{"compound": "In5B2Sb7", "space_group": "I-4m2", "method": "LDA", "remark": "doubtful: it includes the strain energy of another functional's geometry", "energy of formation [eV/atom]": 0.24}